First-principles data

Hf$_{2}$Zr$_{4}$PtAu$_{3}$Ni$_{2}$Al$_{6}$ (Cm) by r2SCAN meta-GGA -> cell volume per atom 17 Å^3/atom
Mn$_{4}$RhCo$_{3}$ (I4/mmm) by SOGGA -> density of electronic states g(E) within roughly 0.4 eV on either side of the Fermi level 0.836 states/eV per atom, spin polarisation near the Fermi level 71.45 %, largest atomic spin magnetic moment 2.962 μB
Sn$_{3}$Ge$_{3}$Se$_{4}$Te$_{2}$ (Cm), Bi$_\text{Te}$ (next to 4 Ge and 2 Sn), 1 in every 6 substituted by HSE06 hybrid DFT -> calculated HOMO-LUMO gap 0.000 eV
MnFeGe(010) (Pmmn), 5.7 Å thick film by r2SCAN meta-GGA -> net spin moment 2.1 μ_B/atom
NaSnF2Cl (P21/m) by DFT-LDA -> calculated largest energy gap near the Fermi level 3.544 eV, calculated HOMO-LUMO gap 3.544 eV
ZrTi$_{3}$N$_{2}$ (Amm2), neutral V$_\text{Ti}$ (site 2 of 2), calculated in a cell of 24 atoms by AM05 -> density of electronic states g(E) within roughly 0.4 eV on either side of the Fermi level 0.639 states/eV per atom
Fe$_{3}$Co$_{2}$Ni$_{2}$(11$\bar{2}$0) (R3m), 4.9 Å thick film by r2SCAN meta-GGA -> density of electronic states g(E) within roughly 0.2 eV on either side of the Fermi level 0.735 states/eV per atom, spin polarisation near the Fermi level -60.26 %, largest atomic spin magnetic moment 3.220 μB
ZrIBr2 (Cmcm) by r2SCAN+D3(BJ)+SOC -> density of electronic states g(E) within roughly 0.4 eV on either side of the Fermi level 0.514 states/eV per atom
IrCu(100) (C2/m), 10.7 Å thick film by MS-B86bl (remark: doubtful: it includes the strain energy of another functional's geometry) -> specific surface energy 1.9 J m⁻²
BaLaAgS3 (Cmcm) by HSE06 hybrid DFT -> calculated largest energy gap near the Fermi level 2.693 eV, calculated HOMO-LUMO gap 2.693 eV
In3Te (Pnma) by r2SCAN meta-GGA (remark: doubtful: it includes the strain energy of another functional's geometry) -> E$_{f}$ -0.2 eV per atom
wurtzite CdO(11$\bar{2}$0), 7.2 Å thick film by HSEsol -> calculated bandgap 1.9 eV [measured: bulk CdO (Fm-3m): optical gap = 2.5 eV]